Calculated properties

tetragonal antiperovskite Li2HOCl, neutral Cl monovacancy, 40-atom supercell, referenced to the pure elements | rVV10 | E_form: 4.9 eV